With r2SCAN, we obtain for Cl6KRbZr [I-4, no. 82] (remark: doubtful) a CBM effective mass of 2.43 m₀.

With PBEsol, we obtain for AuBr6Cs2Cu [I4/mmm, no. 139] a CBM effective mass of 0.28 m₀.

Calculations on a sheet of H4NI [P4/nmm] (2 layers) with HSE06+D3 yield a CBM effective mass of 0.39 m₀.

With r2SCAN, we obtain for Y2ScGa3O9 [P63] a CBM effective mass of 0.40 m₀.